First-principles data

Within HSE06 ΔSCF on r2SCAN+rVV10 geometries, a surface Ga atom (bonded to 4 O, and to N of the adsorbate; 1.0 Å below the adsorbate-free surface's top heavy atom) beside intact adsorbed SiH3(NMe2) on non-crystalline InGaZnO4 carrying 6.9 OH per nm² of surface (surface concentration Γ = 0.86 nm⁻²) (remark: its lab check passed, but had no case like this; one small patch, and a learned potential made the glass; the surface is metastable, as it has a lower form; partly dissociated, with a bond stretched by over 18%; its calibration, in a metal, may not carry over) is found to have an E_B(Ga 2p3/2) (adsorbate-free surface E_vac = 0, calibrated to one experimental line) of 1122.03 eV.